First-principles data

At the HSE06 level, the (N$_{\mathrm{As}}$–O$_{\mathrm{As}}$) defect complex in GaAs (charge 0, spin 1/2, about Cs symmetry, nucleus: As with 4 Ga at 2.44 to 2.55 Å, 2.55 Å from the atom with the most spin, mean of 2 alike) (remark: this charge is never the stable one; the isotropic part lacks core polarization; in a test radical the isotropic part was over 25% off the all-electron value) shows an isotropic ⁷⁵As hyperfine coupling a of 160 MHz and an axial ⁷⁵As hyperfine coupling b (A∥ = a + 2b) of 22.7 MHz.